(001) ordered Mg0.5Hg0.5O surface [C2/c], 10.7 Å thick film | HSE06 | ionisation energy 6.60 eV
(110) CuZnBi surface [F-43m], 10.9 Å thick film | BEEF-vdW | calculated bandgap energy 0.00 eV
IrCoCuAl [F-43m] | SevenNet-0 (machine-learned potential) | Hill shear modulus 46.99 GPa | E_Hill 130.9 GPa | elastic stiffness coefficient c11 222.8 GPa | elastic stiffness coefficient c12 192.4 GPa | elastic stiffness coefficient c44 95.52 GPa | Poisson's ratio (Voigt–Reuss–Hill average) 0.392
Rb2LiSb [Cmcm] | PBE0 | calculated bandgap energy 1.89 eV
LaYGe3 [Cmcm] | PBEsol | DOS within ~0.2 eV of EF 0.559 states/eV per atom
SnPtS3Te [P3m1], substitutional nitrogen impurity at the sulfur site (N_S) (site 2 of 3), site fraction 1/12 | vdW-DF-C09 | DOS within ~0.4 eV of EF 0.356 states/eV per atom
(001) B20 CrGe surface, 7.1 Å thick film | PBEsol (remark: doubtful) | E_surf 1.74 J/m2
LaZrSbO6 [P312] | EV93 | me* 0.74 m_0
In6GaPAs6 [P1], neutral gallium-on-arsenic antisite (Ga_As) (site 3 of 6), 42-atom supercell, referenced to the pure elements | PBEsol (remark: doubtful: it relaxed to a cell whose proportions differ from the given one's by over 8%) | energy of formation 1.76 eV
TlInCl6 [C2] | PET-OMat-S+D3(BJ) (machine-learned potential) | atomic volume 27.6 Å3/atom
YRuCo2Ga4 [R-3m], (10-10) surface, 3.5 Å film | HSE06 | DOS within ~0.2 eV of EF 0.350 states/eV per atom | electron spin polarization in an energy window around EF 4.05 % | maximum site-projected spin moment 1.986 μ_B
(11-20) BaGa5 surface [P6/mmm], 9.1 Å thick film | PBEsol (remark: doubtful) | DOS within ~0.2 eV of EF 0.471 states/eV per atom
PdGeS3, Fe substituting for Pd in a sheet, 1 in 4 | r²SCAN (remark: doubtful) | ionisation energy 5.39 eV
PtPd6Cu [P4/mmm] | r²SCAN | unit-cell parameter a 3.876 Å | c 7.756 Å
Bi4Si3O12 [I-43d], substitutional mercury impurity at the bismuth site (Hg_Bi), site fraction 1/8 | r²SCAN | net spin magnetization integrated over the cell 1 μ_B | maximum site-projected spin moment 0.073 μ_B
In4Ga2PAs5 [C2], neutral phosphorus-on-indium antisite (P_In) (next to 3 As and 1 P), 36-atom supercell | r²SCAN | average displacement of first-nearest-neighbor atoms away from the defect site -0.091 Å | maximum change in position of a host atom 0.216 Å
fergusonite LaNbO4, substitutional indium impurity at the niobium site (In_Nb), site fraction 1/4 | PBEsol | substitutional energy 8.83 eV
C15 TaV2 [Fd-3m] | WC | DOS within ~0.4 eV of EF 1.293 states/eV per atom
Ba5Cd6 [P-6m2] | HSE06 (remark: doubtful: it includes the strain energy of another functional's geometry) | E_form -0.27 eV/atom
Nb2W5C7 [P-6m2], substitutional boron impurity at the carbon site (B_C) (site 2 of 4), 14.3% B-doped | r2SCAN+SOC | DOS within ~0.4 eV of EF 0.402 states/eV per atom
Sb2STe2 [R-3m], 2D sheet, number of layers: 2 | HISS | conduction band minimum below the vacuum level 4.18 eV
Y2PtSi3 [Fmmm] | r²SCAN | unit-cell parameter a 8.090 Å | lattice constant b 8.247 Å | c 14.03 Å
La3TlC [Pm-3m], neutral native lanthanum interstitial (La_i), 35-atom supercell, referenced to the pure elements | r²SCAN | energy of formation 1.76 eV
CeNi2Al3 [P6/mmm], neutral missing cerium atom (V_Ce), 36-atom supercell | LDA | DOS within ~0.4 eV of EF 1.637 states/eV per atom
YAlSn2 [P4/mmm], neutral hydrogen interstitial defect (H_i), 32-atom supercell | PBEsol | DOS within ~0.4 eV of EF 0.433 states/eV per atom
ordered HfSe1.25Te0.75 [Pm], 2D sheet, 1L nanosheet | N12-SX | calculated bandgap energy 0.52 eV
Mg7PTe8 [Fmm2], close pair | HSE06 | minimum P–P separation 2.433 Å
MnPt4Pd3 [I4/mmm] | HISS | DOS within ~0.4 eV of EF 0.441 states/eV per atom | electron spin polarization in an energy window around EF -39.25 % | maximum site-projected spin moment 4.429 μ_B
AlAsO4 [Cmmm], substitutional chlorine impurity at the oxygen site (Cl_O) (next to 2 Al and 1 As), site fraction 1/32 | HSE06 | calculated largest Eg near the Fermi energy 2.538 eV | calculated HOMO-LUMO gap 0.000 eV
SrCa2Zn2 [C2/m], substitutional sodium impurity at the strontium site (Na_Sr), site fraction 1/5 | HSE06 | substitutional energy 0.36 eV
In2Ga5AlP8 [P3m1] | r²SCAN | unit-cell parameter a 3.922 Å | c 25.97 Å
monoclinic Gd2O3 | N12 | maximum site-projected spin moment 6.741 μ_B